Computed values

Task: estimate the RPBE//r2SCAN+rVV10 result for the reaction C5H7O2* + NH3 → Hacac + NH2* at a full inhibitor layer of acetylacetone (enol) (bound by Hacac → C5H7O2* + ½ H2; 2.5 per nm²) on bare Ru(0001) (1.57 nm² cell) (remark: r2SCAN+rVV10 missed its lab check on layers' densities and losses; a higher saddle may lie on the way).
Answer: surface reaction barrier starting from the adsorbed state 0.96 eV and transition-state energy relative to the separated reactants 1.28 eV

Q: What does HSE06 on r2SCAN geometries give for an O atom (bonded to 1 In, 1 Ga and 1 Zn; 2.73 Å from the defect) at an O vacancy holding one H (charge +1; as H on metal; the missing O was bonded to 1 In and 2 Ga; nearest metals Ga at 1.8 Å, Ga at 1.8 Å, In at 2.2 Å, Zn at 3.4 Å and In at 3.4 Å) in amorphous InGaZnO4 of low density (5.53 g/cm³) (remark: such values missed their lab check; a learned potential made the glass)?
A: The NQCC C_Q for ¹⁷O is 5.98 MHz.